First-principles data

monoclinic K3TbBr6 in P21/c, #14 / HSE (remark: 4f levels left out) / calculated VBM–CBM gap 5.85 eV
orthorhombic ThZr2N4 in Cmcm, #63, (131) surface plane / r²SCAN / surface energy per unit area 1.45 J/m²
Be4GeSi2BC3N in R3m, (11-20) surface / r²SCAN / surface energy per unit area 2.10 J/m²
Sn4B2O11 in P2 / the study of doping limits (r2SCAN, against HSE06's band edges) / p-type dopability limit above the valence band edge 1.77 eV
orthorhombic Mg3B2N4 in Ccce, #68, (113) surface plane / r²SCAN (remark: may be polar) / surface energy per unit area 1.02 J/m²
Fe5Co3 in Im-3m, (211) surface / r²SCAN / surface energy per unit area 2.91 J/m²
RbNb4O10 in C2/m / r²SCAN / V/N 17.0 Å³ per atom
monoclinic Zn2Ge3O8 in C2/c, #15, (11-1) surface plane / r²SCAN / surface energy per unit area 1.10 J/m²
trigonal Nb9O in P-3m1, #164 / r²SCAN / rigidity modulus 52 GPa / Young's modulus 142 GPa
Zn2GeTe4 in P-3m1, (01-14) surface / r2SCAN+rVV10 / surface energy per unit area 0.16 J/m²
trigonal W4As3S8 in P-3, #147 / HSE / calculated min. direct gap 2.01 eV / calculated band gap including spin-orbit coupling 1.21 eV
MoB4 in R-3m / LDA / ρ_calc 5.79 g/cc / decomposition energy (negative if stable) 43 meV/atom / N(E_F) 0.16 per eV per atom [lab value: MoB4 (hexagonal): density 6.18 g/cm³ (theoretical density from lattice)]